First-principles data

Within DFT-PBEsol, the band of the N-H stretch of weakly hydrogen-bonded NH bonded to two Si (one mode per cell) at the reacting site after the step N-MoF5* + NH3 → N-MoF4(NH2)* + HF (earlier: MoF6 binds at N-H and loses F as HF; one surface proton had also moved) on β-Si3N4(0001) (NH2: 6.0 nm⁻², NH: 6.0 nm⁻²) (1.5 nm² per periodic cell) (remark: the product may have lower forms) is found to have an average length of the bonds undergoing the stretching vibration of 1.029 angstrom.